DFT results

Y-Mn-Fe compound Y3Mn5Fe (No. 1); r2SCAN; mass density 5.64 g/cm3; energy relative to competing phases 47 meV/atom; cohesive energy 3.71 eV per atom; density of states at the Fermi energy 0.77 per eV per atom
SnP2S6 (R3); PBE; mass density 2.52 g/cm3; energy relative to competing phases -11 meV/atom; cohesive energy 3.44 eV per atom
B2CN2 (No. 160); r2SCAN+rVV10; mass density 3.51 g/cm3; energy relative to competing phases 91 meV/atom; cohesive energy 7.02 eV per atom
CdC2O4 (I41/amd); r2SCAN+rVV10; mass density 4.07 g/cm3; energy relative to competing phases 139 meV/atom; cohesive energy 5.28 eV per atom
Sr2(HSO4)2(SO4) (C2/c); r2SCAN+rVV10; mass density 3.42 g/cm3; cohesive energy 4.73 eV per atom
BeAl3SiN5 (No. 1); r2SCAN; mass density 3.26 g/cm3; energy relative to competing phases 26 meV/atom; cohesive energy 5.83 eV per atom
C6H4O2NCl (P1); r2SCAN+D4; mass density 1.71 g/cm3; energy relative to competing phases 287 meV/atom
Hf3Zr2MnSb3 (P63/mcm); r2SCAN+rVV10; mass density 10.33 g/cm3; cohesive energy 5.41 eV per atom; density of states at the Fermi energy 0.749 per eV per atom
calcium hexafluoroplumbate (CaPbF6) (No. 148); r2SCAN+rVV10; mass density 6.14 g/cm3; cohesive energy 4.20 eV per atom
strontium zirconium nitride (SrZrN2) (No. 166); r2SCAN; mass density 5.89 g/cm3; energy relative to competing phases -85 meV/atom; cohesive energy 5.82 eV per atom
manganese molybdenum oxide (Mn2MoO4) (No. 91); r2SCAN+U; mass density 5.22 g/cm3
K2SrOs2O7 (I4/mmm); r2SCAN; mass density 6.71 g/cm3; cohesive energy 5.07 eV per atom
calcium bismuth nitride (Ca3BiN) (No. 194), without spin polarization; PBE; mass density 4.49 g/cm3; cohesive energy 3.69 eV per atom
Gd9O6N5 (No. 10); PBE; mass density 8.38 g/cm3; energy relative to competing phases 78 meV/atom; cohesive energy 6.35 eV per atom
Hf-Pd-Ga compound HfPdGa5 (No. 123); r2SCAN; mass density 8.77 g/cm3; cohesive energy 3.90 eV per atom; density of states at the Fermi energy 0.30 per eV per atom
zirconium osmium chloride (Zr4Os3Cl2) (No. 115); PBE; mass density 8.81 g/cm3; cohesive energy 6.74 eV per atom; density of states at the Fermi energy 0.29 per eV per atom